According to MACE-MPA-0 (machine-learned potential), tetragonal Tl₂CdSiS₄ (I4̄2m, No. 121) has an enthalpy of formation of -0.6 eV atom⁻¹. According to PBEsol, monoclinic Cd₅S₂SeTe₂ (Cm, No. 8) has an enthalpy of formation of -0.5 eV atom⁻¹. According to PET-OMat-S (machine-learned potential), tetragonal zirconium copper germanide ZrCuGe₂ (P4/nmm, No. 129) has an enthalpy of formation of -0.5 eV atom⁻¹. According to LAK, hexagonal ordered Hf₃Al₀.₅Ga₀.₅ (P6̄m2, No. 187) (remark: doubtful: it includes the strain energy of another functional's geometry) has an enthalpy of formation of -0.2 eV atom⁻¹. According to rev-vdW-DF2, monoclinic chromium platinum telluride CrPt₃Te₈ (C2/m, No. 12) has an enthalpy of formation of -0.3 eV atom⁻¹. According to r²SCAN+rVV10, rhombohedral cesium chromium tin bromide Cs₄CrSnBr₁₂ (R3̄m, No. 166) (remark: doubtful: it includes the strain energy of another functional's geometry) has an enthalpy of formation of -1.6 eV atom⁻¹. According to HSE06, tetragonal intermetallic WAu₇ (I4/mmm, No. 139) (remark: doubtful: it includes the strain energy of another functional's geometry) has an enthalpy of formation of 0.3 eV atom⁻¹. According to PBEsol, trigonal SrMg₂As₂O₈ (P3̄, No. 147) has an enthalpy of formation of -2.2 eV atom⁻¹. At the WC level, trigonal strontium magnesium copper arsenide Sr₃Mg₂Cu₂As₄ (P3̄m1, No. 164) (remark: doubtful: it includes the strain energy of another functional's geometry) shows an enthalpy of formation of -0.9 eV atom⁻¹. According to LDA, rhombohedral intermetallic TiZr₂Rh₄Zn (R3̄m, No. 166) (remark: doubtful: it includes the strain energy of another functional's geometry) has an enthalpy of formation of -0.8 eV atom⁻¹. According to PBEsol, trigonal HfNbCSn (P3̄m1, No. 164) has an enthalpy of formation of -0.7 eV atom⁻¹. At the PET-OMat-S (machine-learned potential) level, cubic cesium vanadium iodide CsVI₆ (F4̄3m, No. 216) shows an enthalpy of formation of -0.7 eV atom⁻¹. According to r²SCAN, Pb4SbAsBr2 (I-4m2) has an enthalpy of formation of -0.5 eV atom⁻¹. According to SevenNet-l3i5 (machine-learned potential), monoclinic potassium bismuth niobium selenide KBi₂NbSe₆ (C2/m, No. 12) has an enthalpy of formation of -0.6 eV atom⁻¹. At the SCAN+rVV10 level, trigonal nickel platinum germanide Ni₆PtGe₄ (P3m1, No. 156) (remark: doubtful: it includes the strain energy of another functional's geometry) shows an enthalpy of formation of -0.3 eV atom⁻¹. According to PBEsol, Li2HfS2Se (C2/m) has an enthalpy of formation of -1.4 eV atom⁻¹. At the r²SCAN level, Sr2RuBiO6 (Fm-3m) shows an enthalpy of formation of -2.0 eV atom⁻¹. At the mBEEF level, RuNi2Al3 (P-3m1) (remark: doubtful: it includes the strain energy of another functional's geometry) shows an enthalpy of formation of -0.8 eV atom⁻¹. At the MS0 level, monoclinic intermetallic YNiIn (C2/m, No. 12) (remark: doubtful: it includes the strain energy of another functional's geometry) shows an enthalpy of formation of -0.5 eV atom⁻¹. According to optB88-vdW, rhombohedral scandium thallium fluoride ScTlF₆ (R3̄, No. 148) (remark: doubtful: it includes the strain energy of another functional's geometry) has an enthalpy of formation of -3.0 eV atom⁻¹. At the HSE06 level, monoclinic calcium titanium tin oxide Ca₂Ti₂SnO₈ (C2/m, No. 12) shows an enthalpy of formation of -2.9 eV atom⁻¹. At the MACE-MPA-0 (machine-learned potential) level, tetragonal intermetallic CrIr₂Zn (P4/mmm, No. 123) shows an enthalpy of formation of -0.2 eV atom⁻¹. At the r²SCAN level, monoclinic intermetallic Ir₃CuAl₄ (P2/m, No. 10) shows an enthalpy of formation of -0.8 eV atom⁻¹. According to RPA@r²SCAN, L21 Ni₂CuSn has an enthalpy of formation of -0.2 eV atom⁻¹.